Calculated properties

At the PBE level, ordered PbSe0.5Te0.5 (space group P4/mmm, #123) (uniaxially strained by +1.5% along [110]) shows a strain energy E_s of 2.287 meV per atom and an applied uniaxial stress (σ > 0 for tension) of 1.466 GPa. According to PBE, ordered Ga0.5Al1.5O3 (space group R-3, #148) (uniaxially strained by -1% along [11-20]) has a strain energy E_s of 1.064 meV per atom and an applied uniaxial stress (σ > 0 for tension) of -3.497 GPa. At the rigid-ion Morse (force field) level, Zn2SnGeO6 (space group R3) (+1.5% biaxial strain in the (10-10) plane) shows a strain energy E_s of 5.555 meV per atom and an average in-plane normal stress (+ tensile, − compressive) of 5.691 GPa. At the rigid-ion Morse (force field) level, cubic perovskite strontium titanate (uniaxially strained by +1% along [111]) shows a strain energy E_s of 1.125 meV per atom and an applied uniaxial stress (σ > 0 for tension) of 2.982 GPa. According to rev-vdW-DF2, a sheet of SnGeSeTe (-1.6% uniaxial strain along a shortest lattice vector) has a strain energy E_s of 0.556 meV per atom and a 2D uniaxial stress σ (positive in tension) of -0.595 N/m. According to PET-MAD-S 1.6 (machine-learned potential), LaAlO3 (space group I4/mcm) (-1% uniaxial strain along [001]) has a strain energy E_s of 0.860 meV per atom and an applied uniaxial stress (σ > 0 for tension) of -2.634 GPa. At the MACE-MPA-0 (machine-learned potential) level, ScHfCu2 (space group P4/mmm) (+1% uniaxial strain along [100], other dimensions held) shows a strain energy E_s of 0.722 meV per atom and an applied uniaxial stress (σ > 0 for tension) of 1.339 GPa. According to PBEsol, silver(II) oxide (space group I41/a, #88) ((100) biaxial strain, ε_∥ = +3%, ε_⊥ = 0) has a strain energy E_s of 10.73 meV per atom and an average in-plane normal stress (+ tensile, − compressive) of 4.469 GPa. At the BKS (force field) level, alpha-cristobalite SiO2 (space group P41212) (+2.4% uniaxial strain along [100], other dimensions held) shows a strain energy E_s of 1.530 meV per atom and an applied uniaxial stress (σ > 0 for tension) of 1.522 GPa. At the PET-MAD-S 1.6 (machine-learned potential) level, AlAsGaN (space group Pmm2, #25) (shear strain of +1.8% between the [001] and [100] directions) shows a strain energy E_s of 1.299 meV per atom and a τ of 1.418 GPa. According to PET-OMat-S (machine-learned potential), nickel oxide (space group R-3m, #166) ((0001)-plane biaxial strain: +3%) has a strain energy E_s of 16.32 meV per atom and an average in-plane normal stress (+ tensile, − compressive) of 9.456 GPa. According to PET-MAD-S 1.6 (machine-learned potential), GeNiPdSi (space group Pmn21, #31) (shear strain of +0.75% between the [100] and [010] directions) has a strain energy E_s of 0.188 meV per atom and a τ of 0.595 GPa. At the PET-OMat-S (machine-learned potential) level, Ge2HfN8Si3 (space group Cm, #8) (uniaxially strained by +0.8% along [001]) shows a strain energy E_s of 0.767 meV per atom and an applied uniaxial stress (σ > 0 for tension) of 3.000 GPa. According to GFN1-xTB (tight binding), AlB5N6 (space group P-62m, #189) (uniaxially strained by -1.5% along [1-100]) has a strain energy E_s of 4.004 meV per atom and an applied uniaxial stress (σ > 0 for tension) of -8.395 GPa. At the GFN1-xTB (tight binding) level, h-boron nitride (uniaxially strained by +2.4% along [1-100]) shows a strain energy E_s of 12.38 meV per atom and an applied uniaxial stress (σ > 0 for tension) of 17.86 GPa. At the PBE level, a free-standing 2D crystal of tungsten disulfide (biaxially strained in plane by +1%) shows a strain energy E_s of 2.761 meV per atom and an average in-plane stress σ_2D (+ tensile, − compressive) of 1.704 N/m. At the SevenNet-0 (machine-learned potential) level, ordered PdNi3Ge3.5Si0.5 (space group Pm, #6) ((001) biaxial strain, ε_∥ = +1%, ε_⊥ = 0) shows a strain energy E_s of 2.657 meV per atom and an average in-plane normal stress (+ tensile, − compressive) of 2.934 GPa. At the PBE level, ordered Sn0.125Ge0.125Si0.75 (space group Amm2, #38) (uniaxially strained by +0.8% along [010]) shows a strain energy E_s of 0.592 meV per atom and an applied uniaxial stress (σ > 0 for tension) of 1.047 GPa. At the PET-OMat-S (machine-learned potential) level, CoRu3 (space group Imm2, #44) (+3% strain along the [010] axis, no transverse cell relaxation) shows a strain energy E_s of 17.44 meV per atom and an applied uniaxial stress (σ > 0 for tension) of 13.84 GPa. At the PBEsol level, CoCu2Pd3Sn6 (space group P-3m1, #164) (uniaxially strained by -2% along [0001]) shows a strain energy E_s of 2.862 meV per atom and an applied uniaxial stress (σ > 0 for tension) of -2.811 GPa. According to SevenNet-l3i5 (machine-learned potential), beta-TaNO (space group P21/c) (+3% uniaxial strain along [100]) has a strain energy E_s of 7.584 meV per atom and an applied uniaxial stress (σ > 0 for tension) of 7.418 GPa. At the PET-OMAD-S (machine-learned potential) level, AlB2-type NbB2 (space group P6/mmm) (+1.2% biaxial strain in the (0001) plane) shows a strain energy E_s of 4.230 meV per atom and an average in-plane normal stress (+ tensile, − compressive) of 7.116 GPa. According to PBE, ordered Ge0.5Si0.5O2 (space group Cmmm, #65) (uniaxially strained by +1.2% along [100]) has a strain energy E_s of 1.512 meV per atom and an applied uniaxial stress (σ > 0 for tension) of 4.988 GPa. At the MACE-MPA-0 (machine-learned potential) level, As5Ga3In4P2 (space group R3m, #160) ((0001)-plane biaxial strain: -1.2%) shows a strain energy E_s of 2.737 meV per atom and an average in-plane normal stress (+ tensile, − compressive) of -1.405 GPa.